In the lab, Mn3Al2Si3O12 (Ia-3d) shows a longitudinal speed of sound of 8.414 km/s (garnet, 298 K, Hill average from single-crystal constants, resonance), a transverse speed of sound of 4.723 km/s (garnet, single crystal, 298 K, Hill average of single-crystal constants, resonance) and a Debye temperature of 730.7 K (garnet, single crystal, 298 K, from elastic constants, resonance). r2SCAN+U gives Mn3Al2Si3O12 (Ia-3d) a B/G of 1.88, a longitudinal elastic wave velocity (v_l) of 8.54 km s⁻¹, a transverse wave speed c_T of 4.76 km s⁻¹, a Debye sound velocity v_D of 5.30 km s⁻¹, a Debye characteristic temperature of 737 K and a minimum lattice thermal conductivity of 2.2 W/(m K). DFT-r2SCAN predicts that Rh2Cu2Zn3 intermetallic (R-3m) (remark: metallic, and in good metals electrons carry most of the heat) has a B/G of 3.58, a longitudinal elastic wave velocity (v_l) of 4.85 km s⁻¹, a transverse wave speed c_T of 2.19 km s⁻¹, a Debye sound velocity v_D of 2.47 km s⁻¹, a Debye characteristic temperature of 313 K and a minimum lattice thermal conductivity of 0.93 W/(m K). DFT-r2SCAN predicts that FePdAl2 intermetallic (P4/mmm) (remark: metallic, and in good metals electrons carry most of the heat) has a B/G of 1.56, a longitudinal elastic wave velocity (v_l) of 6.30 km s⁻¹, a transverse wave speed c_T of 3.70 km s⁻¹, a Debye sound velocity v_D of 4.10 km s⁻¹, a Debye characteristic temperature of 519 K and a minimum lattice thermal conductivity of 1.4 W/(m K). r2SCAN+U gives MnIn(BO3)2 (P-1) a B/G of 2.08, a longitudinal elastic wave velocity (v_l) of 7.48 km s⁻¹, a transverse wave speed c_T of 4.05 km s⁻¹, a Debye sound velocity v_D of 4.51 km s⁻¹, a Debye characteristic temperature of 628 K and a minimum lattice thermal conductivity of 1.9 W/(m K). DFT-r2SCAN predicts that La4Ti3O8S4 (C2) has a B/G of 1.86, a longitudinal elastic wave velocity (v_l) of 5.64 km s⁻¹, a transverse wave speed c_T of 3.16 km s⁻¹, a Debye sound velocity v_D of 3.52 km s⁻¹, a Debye characteristic temperature of 414 K and a minimum lattice thermal conductivity of 1.0 W/(m K). r2SCAN+rVV10 predicts that C12H14CdCl2N2 (P21/c) has a B/G of 2.21, a longitudinal elastic wave velocity (v_l) of 3.38 km s⁻¹, a transverse wave speed c_T of 1.80 km s⁻¹, a Debye sound velocity v_D of 2.01 km s⁻¹, a Debye characteristic temperature of 276 K and a minimum lattice thermal conductivity of 0.83 W/(m K). r2SCAN+rVV10 gives Ba8As5S (I-4) (remark: metallic, and in good metals electrons carry most of the heat) a B/G of 1.90, a longitudinal elastic wave velocity (v_l) of 3.38 km s⁻¹, a transverse wave speed c_T of 1.88 km s⁻¹, a Debye sound velocity v_D of 2.09 km s⁻¹, a Debye characteristic temperature of 192 K and a minimum lattice thermal conductivity of 0.38 W/(m K). DFT-r2SCAN predicts that Y4Mg3Ni (P4/mmm) (remark: metallic, and in good metals electrons carry most of the heat) has a B/G of 2.25, a longitudinal elastic wave velocity (v_l) of 4.45 km s⁻¹, a transverse wave speed c_T of 2.35 km s⁻¹, a Debye sound velocity v_D of 2.63 km s⁻¹, a Debye characteristic temperature of 266 K and a minimum lattice thermal conductivity of 0.59 W/(m K).